| crystal | space group | case | theory | remark | formation energy [eV] |
|---|---|---|---|---|---|
| Hf2CN | R-3m | neutral Hf vacancy, 28-atom cell, from the pure elements | PBEsol | - | 5.61 |
| Zn5S3SeTe | Cm | neutral S vacancy (site 3 of 3), 30-atom cell, from the pure elements | r2SCAN | doubtful: it includes the strain energy of another functional's geometry | 4.17 |
| tetragonal lead(II) titanate | P4mm, #99 | neutral Li_{i} defect, 30-atom supercell, referenced to the pure elements | PBEsol | - | -0.11 |
| ZrMoTe4 | P2_1/m, #11 | neutral Va_{Te} defect (site 1 of 4), 24-atom supercell, referenced to the pure elements | LDA | doubtful: it includes the strain energy of another functional's geometry | 3.38 |
| iridium | - | neutral N_{i} defect, 27-atom supercell, referenced to the pure elements | PBEsol | doubtful | 3.52 |
| Hf2Ge | I4/mcm, #140 | neutral Ge_{i} defect, hafnium-rich, 24 atoms/cell | r2SCAN | doubtful: it includes the strain energy of another functional's geometry | 6.90 |
| rock-salt AgBr | Fm-3m | neutral Br vacancy, 32-atom cell, Ag-rich | SCAN | doubtful: it includes the strain energy of another functional's geometry | 0.53 |
| pyrite-type silicon diphosphide | - | neutral B_{i} defect, phosphorus-rich, 24 atoms/cell | PBE | doubtful: it includes the strain energy of another functional's geometry | 1.51 |
| Ta4CN | P-3m1, #164 | neutral C_{N} defect, 24-atom supercell, referenced to the pure elements | WC | doubtful: it includes the strain energy of another functional's geometry | 1.06 |
| silicon(IV) oxide | P1, #1 | neutral Va_{O} defect (site 1 of 8), silicon-rich, 24 atoms/cell | AM05 | doubtful: it includes the strain energy of another functional's geometry | 1.40 |
| YAuO2 | P63/mmc | neutral Y-on-Au antisite, under -1.5% of biaxial strain in the (0001) plane, 32-atom cell, from the pure elements | PBE | - | -2.42 |
| ordered Hf0.8Zr0.2N | R-3m, #166 | neutral Va_{N} defect (site 2 of 3), 40-atom supercell, referenced to the pure elements | r2SCAN | doubtful: it includes the strain energy of another functional's geometry | 3.52 |
| alpha-copper(I) gallium oxide | - | neutral Va_{Ga} defect, 28-atom supercell, referenced to the pure elements | PBEsol | - | 6.21 |
| ordered Cu2Sb0.5As0.5 | P4mm, #99 | neutral Va_{Sb} defect, 24-atom supercell, referenced to the pure elements | PBE | doubtful: it includes the strain energy of another functional's geometry | 0.75 |
| rock-salt YAs | Fm-3m | neutral Y interstitial, 32-atom cell, Y-rich | LAK | doubtful: it includes the strain energy of another functional's geometry | 5.71 |
| RuCoAl12 | Amm2 | neutral Al vacancy (next to 10 Al and 1 Ru), 28-atom cell, from the pure elements | PET-MAD-S 1.6 (machine-learned potential) | - | 0.36 |
| lithium zirconium nitride | P-3m1, #164 | neutral Va_{N} defect, 45-atom supercell, referenced to the pure elements | PBE | - | 3.81 |
| Cr3Si-type Zr3Hg | - | neutral N_{i} defect, mercury-rich, 32 atoms/cell | MACE-MPA-0 (machine-learned potential) | - | -2.09 |
| Cd2AsI | R3m, #160 | neutral As_{I} defect, 28-atom supercell, referenced to the pure elements | PBEsol | - | 1.44 |
| ordered Ta0.5Nb0.5C | R-3m, #166 | neutral N_{i} defect, 28-atom supercell, referenced to the pure elements | PBE | doubtful: it includes the strain energy of another functional's geometry | 3.98 |
| MoAl5 | R-3c, #167 | neutral Mo_{Al} defect (next to 10 Al and 2 Mo), aluminum-rich, 48 atoms/cell | r2SCAN+rVV10 | - | 2.38 |
| ordered GaP0.25As0.75 | Pmm2, #25 | neutral As_{P} defect, 32-atom supercell, referenced to the pure elements | PBE | doubtful: it includes the strain energy of another functional's geometry | 0.33 |
| Ta2NbVO10 | Pm, #6 | neutral Nb_{Ta} defect (site 1 of 2), 28-atom supercell, referenced to the pure elements | PBEsol | - | 0.51 |
| ordered Hf0.5Zr0.5O2 | P-4m2, #115 | neutral Va_{Zr} defect, 24-atom supercell, referenced to the pure elements | LDA | doubtful: it includes the strain energy of another functional's geometry | 17.45 |